First-principles data

Q: What does r²SCAN+rVV10 give for melt-quenched amorphous Ta<sub>22.2</sub>Ti<sub>4.1</sub>Hf<sub>3.3</sub>O<sub>70.4</sub> (remark: a learned potential made the glass; this method failed its lab check; its conductivities tend to be low)?
A: The Allen-Feldman thermal conductivity at 300 K is 0.730 W/m-K and the thermal diffusivity at 300 K is 0.315 mm²/s.

Task: estimate the r²SCAN+rVV10 result for melt-quenched amorphous In<sub>25.1</sub>Sn<sub>7.1</sub>Zn<sub>5.1</sub>Si<sub>2</sub>O<sub>60.8</sub> (remark: a learned potential made the glass).
Answer: dens. 6.52 g cm⁻³

Q: What does r²SCAN+rVV10 give for melt-quenched amorphous germanium-arsenic-selenium (30 at.% Ge, 5 at.% As and 65 at.% Se) (remark: a learned potential made the glass)?
A: The phonon heat capacity C<sub>v</sub>(100 K) in the harmonic approximation is 0.216 J/g·K, the phonon heat capacity C<sub>v</sub>(150 K) in the harmonic approximation is 0.262 J/g·K, the phonon heat capacity C<sub>v</sub>(200 K) in the harmonic approximation is 0.285 J/g·K, the phonon heat capacity C<sub>v</sub>(250 K) in the harmonic approximation is 0.298 J/g·K, the phonon heat capacity C<sub>v</sub>(300 K) in the harmonic approximation is 0.306 J/g·K and the phonon heat capacity C<sub>v</sub>(400 K) in the harmonic approximation is 0.313 J/g·K.

Q: What does HSE give for holes trapped by the film itself in melt-quenched amorphous Hf<sub>2</sub>Si<sub>2</sub>N<sub>2</sub>O<sub>5</sub> (remark: this method failed its lab check in oxides; a learned potential made the glass)?
A: The standard deviation of the (+2/+1) charge transition level above the VBM across sites is 0.70 eV, the standard deviation of the (+1/0) charge transition level above the VBM across sites is 0.17 eV and the standard deviation of the (+2/0) charge transition level above the VBM across sites is 0.29 eV.

Task: estimate the r²SCAN+rVV10 result for melt-quenched amorphous BCN:H (44 at.% B, 7 at.% C, 41 at.% N and 8 at.% H, 2.928 g/cc) (remark: a learned potential made the glass; the glass is under strong stress).
Answer: hydrostatic pressure 12.9 GPa

Q: What does r²SCAN with HSE06's shift give for amorphous Si58Ca23B12Al7 oxide (remark: a learned potential made the glass)?
A: The calculated optical band gap E<sub>g</sub> from the Tauc plot is 6.829 eV and the refractive index n at λ = 633 nm is 1.547.

Q: What does r²SCAN with HSE06's shift give for melt-quenched amorphous Ta<sub>10.1</sub>Zr<sub>9.8</sub>Hf<sub>7.9</sub>Si<sub>3.8</sub>O<sub>68.4</sub> (remark: a learned potential made the glass)?
A: The calculated optical band gap E<sub>g</sub> from the Tauc plot is 4.951 eV and the refractive index n at λ = 633 nm is 2.034.

Q: What does r²SCAN+rVV10 give for melt-quenched amorphous Si<sub>18.9</sub>Y<sub>14.7</sub>B<sub>8.4</sub>O<sub>29</sub>N<sub>29</sub> (remark: a learned potential made the glass)?
A: The dielectric constant (electronic part) is 3.86 and the static dielectric constant is 11.8.

Q: What does r²SCAN+rVV10 give for melt-quenched amorphous Al<sub>29</sub>Zr<sub>9.2</sub>O<sub>61.8</sub> (remark: a learned potential made the glass)?
A: The phonon heat capacity C<sub>v</sub>(500 K) in the harmonic approximation is 0.812 J/g·K and the phonon heat capacity C<sub>v</sub>(600 K) in the harmonic approximation is 0.851 J/g·K.

Task: estimate the r²SCAN result for amorphous Co76B24 (remark: a learned potential made the glass).
Answer: mass density ρ<sub>m</sub> 8.295 g cm⁻³, mean coordination number ⟨r⟩ 12.175, average bond length 2.382 Å and formation energy 0.016 eV per atom

Q: What does r²SCAN+rVV10 give for melt-quenched amorphous SiC<sub>0.545</sub>N<sub>0.727</sub> (2.489 g/cc) (remark: a learned potential made the glass)?
A: The average Born effective charge of C is -1.76 e, the average Born effective charge of N is -2.61 e and the average Born effective charge of Si is 2.86 e.

Q: What does HSE give for Hf on the Ga site in melt-quenched amorphous Ga<sub>2</sub>O<sub>3</sub> (remark: this method failed its lab check; a learned potential made the glass; the carrier often lies away from the defect; often metastable)?
A: The standard deviation of the (+1/-1) charge transition level above the VBM across sites is 0.20 eV.